Simulation summary

- amorphous InGaZnO4 with a low mass density of 5.24 g cm⁻³, O atom (neighbours Ga at 1.86 Å (which has 3 O), Zn at 2.06 Å (5 O), Zn at 2.16 Å (4 O), In at 2.19 Å (5 O); 2.7 Å from the defect) at interstitial H (charge -1; as H on metal; nearest metals Ga at 1.6 Å, Ga at 2.5 Å, In at 2.7 Å, Ga at 3.2 Å and Ga at 3.8 Å): r²SCAN ΔSCF (remark: not checked against measurements; a learned potential made the glass; usually not the lowest form at this charge; without the cell's charged background, about 0.2 eV higher per unit of positive charge) O 1s chemical shift in binding energy, referenced to the average of all O sites in the defect-free film -0.73 eV